Formula	Space group	Case	Theory	Result
orthorhombic Mo2RhAg	#47	-	r2SCAN meta-GGA	near-Fermi-level density of states (DOS, window half-width ≈ 0.2 eV) 0.766 states/eV per atom; mean Fermi speed 4.045 10⁵ m/s
trigonal Ba3Ag2Cd2As4	#164	using the Ba3Au2Cd2As4 cell parameters	HSE06 hybrid DFT	calculated VBM–CBM gap 0.39 eV
HfMo2N2	Immm	-	DFT (PBEsol)	lowest optical phonon frequency at Γ (imaginary shown as negative) -51.73 cm^-1
rhombohedral ordered GeSe0.5Te0.5	#160	+1% (0001) biaxial strain	rev-vdW-DF2	cell volume per atom 27.0 A^3/atom
monoclinic ordered LaLuP0.5Sb0.5Bi	#10	-	PET-OMAD-S (machine-learned potential)	bulk modulus B_0 52 GPa
hexagonal ZrAs	#194	initial structure: NiAs type	r2SCAN meta-GGA	in-plane ρλ product 22.66 10⁻¹⁶ Ω m²; c-axis resistivity–mean free path product 10.76 10⁻¹⁶ Ω m²; relative energy vs. the P63/mmc polymorph 63.03 meV per atom
monoclinic Ta2NbGeSi5	#5	-	DFT (PBEsol)	Debye temperature Θ_D from the average sound velocity 558.3 K
monoclinic SrNbP2O8	#12	-	SevenNet-0 (machine-learned potential)	formation energy from the elements -2.57 eV per atom